Computed values

Within r²SCAN, interstitial C diffusion in bixbyite Y2O3 (path: the lowest for long-range travel along one line, charge -2) (remark: a rival form or path lies close; not checked against measurements) is found to have a migration barrier at a hydrostatic volumetric strain of -1.5% of 1.483 eV, a migration barrier at a hydrostatic volumetric strain of +1.5% of 1.539 eV, an activation energy for migration in the most favorable orientation, uniaxially stressed along [110] to -1% strain of 1.468 eV and an activation energy for migration in the most favorable orientation, uniaxially stressed along [110] to +1% strain of 1.518 eV.